Computed values

| formula | space group | theory | calculated band gap [eV] |
|---|---|---|---|
| Pb2CuIn | No. 123 | PBE | 0.00 |